{"formula": "TiMoC", "sg": "P3m1, trigonal", "case": "neutral vacant Mo site, supercell of 27 atoms", "xc": "PBEsol", "near-Fermi-level density of states (DOS, window half-width ≈ 0.4 eV) [states/eV per atom]": 0.626}
{"formula": "Cu2NiTi3S8", "sg": "R-3m, rhombohedral", "case": "substitutional Cd impurity at the Cu site, 1-in-4 replacement", "xc": "PBEsol", "near-Fermi-level density of states (DOS, window half-width ≈ 0.4 eV) [states/eV per atom]": 0.482, "spin polarisation near the Fermi level [%]": 1.52, "net μ_spin per cell [μB]": 1.591, "largest local magnetic moment (spin contribution) [μB]": 0.547}
{"formula": "Hf2Ti2NbN5", "sg": "Imm2", "xc": "r2SCAN", "near-Fermi-level density of states (DOS, window half-width ≈ 0.4 eV) [states/eV per atom]": 0.405}
{"formula": "6R-TaS2", "sg": "R3m, rhombohedral", "case": "neutral vacant S site (site 3 of 4), supercell of 24 atoms", "xc": "vdW-DF", "near-Fermi-level density of states (DOS, window half-width ≈ 0.4 eV) [states/eV per atom]": 0.553}
{"formula": "Al4Hf2C5", "sg": "R-3m, rhombohedral", "case": "substitutional In impurity at the Al site (site 1 of 2), 25% In-doped", "xc": "PBE", "near-Fermi-level density of states (DOS, window half-width ≈ 0.4 eV) [states/eV per atom]": 0.131}
{"formula": "CaCuP", "sg": "P63/mmc, hexagonal", "case": "substitutional Pb impurity at the Cu site, 1-in-8 replacement", "xc": "SCAN", "remark": "doubtful", "near-Fermi-level density of states (DOS, window half-width ≈ 0.4 eV) [states/eV per atom]": 0.181}
{"formula": "Nb2O3Se", "sg": "P3m1, trigonal", "case": "substitutional Ta impurity at the Nb site (3-fold site), -3% biaxial strain in the (0001) plane (indexed on the ordered cell), 25% Ta doping", "xc": "PBE", "remark": "doubtful", "near-Fermi-level density of states (DOS, window half-width ≈ 0.4 eV) [states/eV per atom]": 0.759}
{"formula": "Si2CGe", "sg": "R3m, rhombohedral", "case": "neutral F in an interstitial position, supercell of 28 atoms", "xc": "RPBE", "near-Fermi-level density of states (DOS, window half-width ≈ 0.4 eV) [states/eV per atom]": 0.178}
{"formula": "WVS3Te", "sg": "Pmn21, orthorhombic", "xc": "PBE+D3(BJ)", "remark": "doubtful", "near-Fermi-level density of states (DOS, window half-width ≈ 0.4 eV) [states/eV per atom]": 0.487}
{"formula": "GeSb2Se4", "sg": "R-3m, rhombohedral", "case": "neutral interstitial Ge, biaxial ε∥ = +1.5%, (0001) plane in the ordered lattice's basis, cell size 28 atoms", "xc": "PBEsol", "near-Fermi-level density of states (DOS, window half-width ≈ 0.4 eV) [states/eV per atom]": 0.413}
{"formula": "HfVS4", "sg": "C2/m, monoclinic", "xc": "PBE+D3(BJ)", "near-Fermi-level density of states (DOS, window half-width ≈ 0.4 eV) [states/eV per atom]": 0.490, "spin polarisation near the Fermi level [%]": 69.95, "largest local magnetic moment (spin contribution) [μB]": 0.926}
{"formula": "cubic ScN", "xc": "PBE", "near-Fermi-level density of states (DOS, window half-width ≈ 0.4 eV) [states/eV per atom]": 0.036}
{"formula": "Ti6CN5", "sg": "P2/m", "case": "V substituting for Ti (site 1 of 4), 16.7% V", "xc": "LDA", "near-Fermi-level density of states (DOS, window half-width ≈ 0.4 eV) [states/eV per atom]": 0.433}
{"formula": "Hf2ZrSe5Te", "sg": "P3m1, trigonal", "case": "substitutional Bi impurity at the Te site, 1-in-4 replacement", "xc": "PBE+D3(BJ)", "near-Fermi-level density of states (DOS, window half-width ≈ 0.4 eV) [states/eV per atom]": 0.220}
{"formula": "Zr3Se4Te2", "sg": "P3m1", "case": "neutral Se vacancy (site 3 of 4), 36-atom cell", "xc": "r2SCAN", "remark": "doubtful", "near-Fermi-level density of states (DOS, window half-width ≈ 0.4 eV) [states/eV per atom]": 0.274}
{"formula": "Ba2LaAg3O7", "sg": "Pmmm, orthorhombic", "case": "substitutional N impurity at the O site (site 1 of 4), 14.3% N-doped", "xc": "r2SCAN", "near-Fermi-level density of states (DOS, window half-width ≈ 0.4 eV) [states/eV per atom]": 0.416}